DFT results

With HSE, we obtain for Si13F42 (Pm) a cell volume per atom of 20.3 Å³ per atom.

Calculations on orthorhombic CsAg2TaTe3Se (Ama2) with GGA-PBEsol yield a net magnetic moment μ of 0.00 Bohr magnetons per atom.

Calculations on hexagonal Ge4Te3Se (P63mc) with HSE yield a theoretical smallest valence-to-conduction band separation at the same k-point of 0.30 eV.

With r²SCAN, we obtain for Ti2WC3 (C2/m) a cell volume per atom of 10.1 Å³ per atom.

With r²SCAN+U, averaged at 300 K, we obtain for monoclinic La2CoMnO6 an average hole effective mass of 1.05 m0.

With vdW-DF3-opt2, we obtain for Pt4TeSe3 (Cm) a ΔHf of -0.28 eV/atom.

With r²SCAN, we obtain for Mg2ZnF6 (Cmmm) a ΔHf of -3.42 eV/atom.

With r²SCAN+rVV10, from the optical spectrum, we obtain for Tl2InTaS2 (R3m) a Drude plasma frequency of 5.57 eV.